First-principles data

r²SCAN gives Ca1 S8 Zr4 (space group R-3m, no. 166) an imaginary part of the interband dielectric function at 3 eV of 5.4 and an imaginary part of the interband dielectric function at 5 eV of 5.2. r²SCAN predicts that Ag1 Al14 Ga1 (space group Amm2, no. 38) has an imaginary part of the interband dielectric function at 0.5 eV of 286, an imaginary part of the interband dielectric function at 0.75 eV of 181, an imaginary part of the interband dielectric function at 1 eV of 98, an imaginary part of the interband dielectric function at 1.25 eV of 70, an imaginary part of the interband dielectric function at 1.5 eV of 52 and an imaginary part of the interband dielectric function at 2 eV of 24. r²SCAN gives As2 Ge1 Sc4 Se1 (space group P2/m, no. 10) an imaginary part of the interband dielectric function at 3 eV of 12 and an imaginary part of the interband dielectric function at 5 eV of 7.8. r²SCAN predicts that Al4 Ge1 Pd1 (space group I4₁/amd, no. 141) has an imaginary part of the interband dielectric function at 0.5 eV of 29, an imaginary part of the interband dielectric function at 0.75 eV of 13, an imaginary part of the interband dielectric function at 1 eV of 13, an imaginary part of the interband dielectric function at 1.25 eV of 17, an imaginary part of the interband dielectric function at 1.5 eV of 21 and an imaginary part of the interband dielectric function at 2 eV of 35. r²SCAN predicts that Ti5NbC6 (space group C2/m) has an imaginary part of the interband dielectric function at 0.5 eV of 12, an imaginary part of the interband dielectric function at 0.75 eV of 8.2, an imaginary part of the interband dielectric function at 1 eV of 8.4, an imaginary part of the interband dielectric function at 1.25 eV of 9.5, an imaginary part of the interband dielectric function at 1.5 eV of 13 and an imaginary part of the interband dielectric function at 2 eV of 17. r²SCAN gives Ca1 Ga2 Rh2 (space group P4/nmm, no. 129) an imaginary part of the interband dielectric function at 0.5 eV of 84, an imaginary part of the interband dielectric function at 0.75 eV of 59, an imaginary part of the interband dielectric function at 1 eV of 36, an imaginary part of the interband dielectric function at 1.25 eV of 30, an imaginary part of the interband dielectric function at 1.5 eV of 26 and an imaginary part of the interband dielectric function at 2 eV of 17. r²SCAN predicts that Mg1 Rh1 Sr2 Zn6 (space group R-3m, no. 166) has an imaginary part of the interband dielectric function at 0.5 eV of 120, an imaginary part of the interband dielectric function at 0.75 eV of 66, an imaginary part of the interband dielectric function at 1 eV of 53, an imaginary part of the interband dielectric function at 1.25 eV of 30, an imaginary part of the interband dielectric function at 1.5 eV of 17 and an imaginary part of the interband dielectric function at 2 eV of 9.0. r²SCAN gives MnP-type RhSb an imaginary part of the interband dielectric function at 0.5 eV of 42, an imaginary part of the interband dielectric function at 0.75 eV of 22, an imaginary part of the interband dielectric function at 1 eV of 14, an imaginary part of the interband dielectric function at 1.25 eV of 16, an imaginary part of the interband dielectric function at 1.5 eV of 18 and an imaginary part of the interband dielectric function at 2 eV of 21. r²SCAN predicts that Pt4 Sc1 Si2 Zr1 (space group Amm2, no. 38) has an imaginary part of the interband dielectric function at 3 eV of 18 and an imaginary part of the interband dielectric function at 5 eV of 9.7. r²SCAN+rVV10 predicts that Ca1 Ga1 La2 N1 (space group P4/mmm, no. 123) has an imaginary part of the interband dielectric function at 0.5 eV of 32, an imaginary part of the interband dielectric function at 0.75 eV of 19, an imaginary part of the interband dielectric function at 1 eV of 15, an imaginary part of the interband dielectric function at 1.25 eV of 16, an imaginary part of the interband dielectric function at 1.5 eV of 16 and an imaginary part of the interband dielectric function at 2 eV of 18. r²SCAN gives C3 Ge1 Ti6 (space group P2₁/m, no. 11) an imaginary part of the interband dielectric function at 0.5 eV of 59, an imaginary part of the interband dielectric function at 0.75 eV of 41, an imaginary part of the interband dielectric function at 1 eV of 33, an imaginary part of the interband dielectric function at 1.25 eV of 28, an imaginary part of the interband dielectric function at 1.5 eV of 23 and an imaginary part of the interband dielectric function at 2 eV of 16. r²SCAN gives CaLaPt (space group Amm2) an imaginary part of the interband dielectric function at 0.5 eV of 30, an imaginary part of the interband dielectric function at 0.75 eV of 34, an imaginary part of the interband dielectric function at 1 eV of 28, an imaginary part of the interband dielectric function at 1.25 eV of 20, an imaginary part of the interband dielectric function at 1.5 eV of 16 and an imaginary part of the interband dielectric function at 2 eV of 11. r²SCAN predicts that Hf1 Ir5 Ta4 (space group P4/mmm, no. 123) has an imaginary part of the interband dielectric function at 3 eV of 26 and an imaginary part of the interband dielectric function at 5 eV of 14. r²SCAN+rVV10 predicts that As1 Sn1 Te3 (space group R3m, no. 160) has an imaginary part of the interband dielectric function at 0.5 eV of 0.55, an imaginary part of the interband dielectric function at 0.75 eV of 39, an imaginary part of the interband dielectric function at 1 eV of 38, an imaginary part of the interband dielectric function at 1.25 eV of 25, an imaginary part of the interband dielectric function at 1.5 eV of 30 and an imaginary part of the interband dielectric function at 2 eV of 37. r²SCAN gives Ga1 Ge2 Hf3 Ir3 (space group P-62m, no. 189) an imaginary part of the interband dielectric function at 3 eV of 18 and an imaginary part of the interband dielectric function at 5 eV of 11. r²SCAN+rVV10 gives Ba1 Ca1 Ga1 Rh1 (space group R3m, no. 160) an imaginary part of the interband dielectric function at 3 eV of 5.8 and an imaginary part of the interband dielectric function at 5 eV of 2.6. r²SCAN predicts that Ti2Co3Zn (space group P4/mmm) has an imaginary part of the interband dielectric function at 3 eV of 24 and an imaginary part of the interband dielectric function at 5 eV of 10. r²SCAN gives Ga7 In1 Sr2 (space group P-4m2, no. 115) an imaginary part of the interband dielectric function at 0.5 eV of 54, an imaginary part of the interband dielectric function at 0.75 eV of 30, an imaginary part of the interband dielectric function at 1 eV of 17, an imaginary part of the interband dielectric function at 1.25 eV of 18, an imaginary part of the interband dielectric function at 1.5 eV of 25 and an imaginary part of the interband dielectric function at 2 eV of 27. r²SCAN gives Mg5 Pt6 Zn1 (space group Immm, no. 71) an imaginary part of the interband dielectric function at 0.5 eV of 39, an imaginary part of the interband dielectric function at 0.75 eV of 22, an imaginary part of the interband dielectric function at 1 eV of 19, an imaginary part of the interband dielectric function at 1.25 eV of 18, an imaginary part of the interband dielectric function at 1.5 eV of 18 and an imaginary part of the interband dielectric function at 2 eV of 14. r²SCAN+rVV10 gives Ba2ZnBi3 (space group Pmm2) an imaginary part of the interband dielectric function at 3 eV of 12 and an imaginary part of the interband dielectric function at 5 eV of 6.8. r²SCAN predicts that Ca1 Ga2 La2 Pd4 (space group C2/m, no. 12) has an imaginary part of the interband dielectric function at 3 eV of 8.2 and an imaginary part of the interband dielectric function at 5 eV of 7.9. r²SCAN gives Cu1 Rh4 Zr3 (space group Pmmm, no. 47) an imaginary part of the interband dielectric function at 0.5 eV of 27, an imaginary part of the interband dielectric function at 0.75 eV of 28, an imaginary part of the interband dielectric function at 1 eV of 28, an imaginary part of the interband dielectric function at 1.25 eV of 22, an imaginary part of the interband dielectric function at 1.5 eV of 22 and an imaginary part of the interband dielectric function at 2 eV of 22. r²SCAN gives Eu2 N3 Si1 (space group Cmce, no. 64) an imaginary part of the interband dielectric function at 3 eV of 2.2 and an imaginary part of the interband dielectric function at 5 eV of 4.4. r²SCAN predicts that Mo4 Ta2 Ti1 W2 (space group C2/m, no. 12) has an imaginary part of the interband dielectric function at 3 eV of 22 and an imaginary part of the interband dielectric function at 5 eV of 21.